DFT results

When substitutional La on the Y site (La_Y) in yttrium bromide (YBr) (space group P3̄m1, trigonal) (with 5.56% lanthanum) is calculated with r2SCAN (remark: doubtful: the cells may differ in a second way, such as a distortion that only some of them made, so their differences needn't come from the stated change), the density of states within about 0.4 eV of the Fermi level is 0.876 states/eV per atom.
When tin germanide (SnGe₃) (space group P3m1, trigonal) is calculated with PBEsol, the density of states within about 0.4 eV of the Fermi level is 0.118 states/eV per atom.
We ran revPBE on substitutional Sn on the Zn site (Sn_Zn) (site 6 of 7) in Ag-Zn compound Ag₃Zn₇ (space group P3m1, trigonal) (with 14.3% tin) (remark: doubtful) and found that its density of states within about 0.4 eV of the Fermi level is 0.273 states/eV per atom.
We ran r2SCAN on substitutional Hf on the Ti site (Hf_Ti) in titanium silicide (TiSi) (space group Cmmm, orthorhombic) (substitution level 1/16) and found that its density of states within about 0.4 eV of the Fermi level is 0.560 states/eV per atom.
We ran r2SCAN on a neutral missing O atom (V_O) in cubic perovskite BaMoO₃ (supercell of 40 atoms) and found that its density of states within about 0.4 eV of the Fermi level is 0.422 states/eV per atom.
We ran PBE on delafossite PdCoO₂ (space group R3̄m, rhombohedral) and found that its density of states within about 0.4 eV of the Fermi level is 0.282 states/eV per atom.
We ran TPSS on the Cr-Al compound CrAl₅ (space group P6₃22, hexagonal) and found that its density of states within about 0.4 eV of the Fermi level is 0.317 states/eV per atom.
When substitutional Cl on the C site (Cl_C) in Ca₂Si₃C (space group R32, rhombohedral) (substitution level 1/4) is calculated with r²SCAN+D3(BJ), the density of states within about 0.4 eV of the Fermi level is 0.311 states/eV per atom.
When substitutional W on the Mo site (W_Mo) (7-fold site) in titanium molybdenum phosphide (TiMoP) (space group Pmn2₁, orthorhombic) (with 25% tungsten) is calculated with PBEsol, the density of states within about 0.4 eV of the Fermi level is 0.567 states/eV per atom.
When the Y-Ga compound YGa₂ (space group P6/mmm, hexagonal) is calculated with PBEsol, the density of states within about 0.4 eV of the Fermi level is 0.467 states/eV per atom.
When substitutional Sb on the S site (Sb_S) in NbWS₂Se₂ (space group P6̄m2, hexagonal) (with 12.5% antimony) is calculated with PBE, the density of states within about 0.4 eV of the Fermi level is 0.404 states/eV per atom.
When In3Ga2AsSb4 (space group R3m) is calculated with r2SCAN, the density of states within about 0.4 eV of the Fermi level is 0.059 states/eV per atom.
We ran WC on hafnium titanium vanadium nitride (HfTiVN₃) (space group P3m1, trigonal) and found that its density of states within about 0.4 eV of the Fermi level is 0.510 states/eV per atom.
We ran rSCAN on ThFe2 (space group Fd-3m) and found that its density of states within about 0.4 eV of the Fermi level is 1.126 states/eV per atom, its spin polarisation near the Fermi level is -30.56 % and its largest spin moment on one atom is 2.431 μB.
We ran BLYP on a neutral missing C atom (V_C) (next to 5 Al) in aluminum zirconium carbide (Al₄Zr₂C₅) (space group R3̄m, rhombohedral) (supercell of 33 atoms) and found that its density of states within about 0.4 eV of the Fermi level is 0.085 states/eV per atom.
We ran r2SCAN on a neutral missing C atom (V_C) (next to 2 Mo, 1 Nb and 3 Zr) in zirconium niobium molybdenum carbide (Zr₂NbMoC₄) (space group C2/m, monoclinic) (supercell of 32 atoms) and found that its density of states within about 0.4 eV of the Fermi level is 0.336 states/eV per atom.
When a neutral W-on-Mo antisite defect (W_Mo) in titanium molybdenum tungsten hydride (Ti₂MoWH₂) (space group Cm, monoclinic) (supercell of 24 atoms) is calculated with r2SCAN, the density of states within about 0.4 eV of the Fermi level is 0.570 states/eV per atom.
When substitutional Pd on the Ni site (Pd_Ni) (site 3 of 4) in Co-Ni-Cu compound Co₃Ni₄Cu₃ (space group P3m1, trigonal) (with 25% palladium) is calculated with PBEsol, the density of states within about 0.4 eV of the Fermi level is 0.933 states/eV per atom, the spin polarisation near the Fermi level is -45.35 %, the net spin moment of the cell is 6.586 μB and the largest spin moment on one atom is 1.799 μB.
When Ca substituting for La in LaB6 (space group Pm-3m) (1 in 4) is calculated with PBEsol, the density of states within about 0.4 eV of the Fermi level is 0.117 states/eV per atom.
When PtAgCuIn (space group Pmmm) is calculated with revPBE, the density of states within about 0.4 eV of the Fermi level is 0.365 states/eV per atom.
When W substituting for Nb in VNbO4 (space group I41md) (25% W) is calculated with r2SCAN, the density of states within about 0.4 eV of the Fermi level is 0.239 states/eV per atom, the spin polarisation near the Fermi level is 92.34 %, the net spin moment of the cell is 9 μB and the largest spin moment on one atom is 1.607 μB.
When substitutional P on the Si site (P_Si) (site 4 of 5) in tin silicide (Sn₃Si₅) (space group R3m, rhombohedral) (biaxial ε_∥ = +1.6% on (0001), doping level 1/20) is calculated with PBEsol, the density of states within about 0.4 eV of the Fermi level is 0.111 states/eV per atom.
We ran r2SCAN on substitutional C on the N site (C_N) in hafnium zirconium nitride (HfZrN) (space group Pmn2₁, orthorhombic) (with 12.5% carbon) and found that its density of states within about 0.4 eV of the Fermi level is 0.424 states/eV per atom.
When D023 ZrAl₃ (space group I4/mmm, tetragonal) is calculated with PBEsol, the density of states within about 0.4 eV of the Fermi level is 0.269 states/eV per atom.